Calculated properties

[r²SCAN] Zn-doped Cu Σ5 (210)[001] symmetric tilt grain boundary (fcc), solute swapped for a Cu atom 1.7 Å from the plane of the boundary, one per 0.86 nm² of boundary area (remark: this method missed its lab check): energy change on moving the solute from a substitutional site in bulk Cu to the segregation site = -0.08 eV